According to r2SCAN, In3GaN4 (R3m, no. 160) has an average volume per atom of 15 Å³/atom.
According to HSE06, BaEu3Zn2 (P4mm) has a DOS within ~0.2 eV of E_F of 0.730 states/eV per atom, a spin polarisation in the vicinity of the Fermi level of -8.50 %, a G_H of 13.58 GPa, a Hill-averaged Young's modulus of 32.29 GPa, a second-order elastic constant C11 of 38.91 GPa and a second-order elastic constant C12 of 7.19 GPa.